Within DFT (PBEsol), a phosphorus-for-oxygen substitution in O₂PdRa [No. 63] (1/16 substitution) (remark: doubtful: the moment doesn't fit the electron count, so bands are partly filled on this k-mesh) is found to have a calculated largest energy gap near the Fermi level of 0.392 eV and a calculated occupied-unoccupied gap of 0.000 eV.